| Compound | System | Method | Remark | net Bader charge of the reacting Ta atom at the TS [e] | net Bader charge of the reacting O atom at the TS [e] | net Bader charge of the reacting Mo atom at the TS [e] | net Bader charge of the reacting Cl atom at the TS [e] |
|---|---|---|---|---|---|---|---|
| amorphous Ta2O5 surface with an OH density of 4.7 nm⁻² | reaction MoCl5 → MoCl4* + Cl* at a full inhibitor layer of acetic acid (bound by AcOH + OH* → C2H3O2* + H2O; 3.9 per nm²), less one molecule per cell,, 1.27 nm² supercell | r2SCAN+rVV10 | one patch of a glass that a learned potential made; the slab has a lower form | 2.99 | -1.25 | 2.10 | -0.52 |